Simulation summary

compound	space group	case	method	remark	result
Zr2TiRuN4	P2_1/m, #11	(100) surface, 10.2 Å film	HSEsol	-	calculated band gap 0.00 eV
Mg2HfZn3	-	(101) thin film, about 12 Å thick ({310} on the underlying cubic axes), with Li for the outermost Mg	GGA-PBEsol	-	density of states within about 0.2 eV of the Fermi level 0.541 states/eV per atom
Hf2ZrIrN	Cmcm	(110) surface, 6.2 Å film	r2SCAN+rVV10+SOC	-	work function 3.11 eV
Ga2Se3	C2/m	sheet, 1 layer	PBEsol+D3(BJ)	-	ionization energy 5.15 eV
Y8SiTe3Se3	R-3m, #166	S_Se center, 1 in 6	r2SCAN+SOC	-	density of states within about 0.4 eV of the Fermi level 0.424 states/eV per atom
CoNiZn2	Fm-3m, #225	Li_Ni center, 1 in 8	GAM	doubtful: it includes the strain energy of another functional's geometry	substitution energy 0.76 eV
Mg2TeCl2	R-3m	Sb substituting for Te, 25% Sb	HSE06+D3(BJ)	-	calculated widest gap near the Fermi level 0.915 eV; calculated gap between filled and empty levels 0.000 eV
SrMgIrO6	P312, #149	Sr_i^{×} center, 27-atom cell	LAK	-	density of states within about 0.4 eV of the Fermi level 0.622 states/eV per atom
Ni3Sn2Sb	Cmcm, #63	(100) surface, 17.7 Å film	HSE	-	density of states within about 0.2 eV of the Fermi level 0.391 states/eV per atom
B1 SrO	-	As_O center, 1 in 16	HSE	doubtful	net spin moment of the cell 1 μB
Te3SeO8	Pm, #6	-	HSE06+D3	-	calculated band gap 4.75 eV
HfFe4Pt	F-43m, #216	V_Pt^{×} center, 24-atom cell	r²SCAN	-	density of states within about 0.4 eV of the Fermi level 0.686 states/eV per atom; spin polarisation near the Fermi level -51.93 %; largest spin moment on one atom 2.704 μB